| Compound | Symmetry | Theory | Result |
|---|---|---|---|
| RuCa₂K₃O₆ | C2/m | r2SCAN | max. phonon frequency 595 1/cm; average phonon frequency ⟨ω⟩ 290 1/cm; Θ_D from the first moment of the phonon DOS 557 K; largest gap in the vibrational density of states (VDOS) 31 1/cm; vibrational energy at 0 K 54.0 meV atom⁻¹; specific heat at constant volume at 298 K 0.632 J g⁻¹ K⁻¹ |
| GaLa₃OS₅ | Pnma | r2SCAN | max. phonon frequency 448 1/cm; highest Γ-point LO phonon wavenumber 448 1/cm; average phonon frequency ⟨ω⟩ 199 1/cm; Θ_D from the first moment of the phonon DOS 382 K; largest gap in the vibrational density of states (VDOS) 18 1/cm; vibrational energy at 0 K 37.0 meV atom⁻¹ |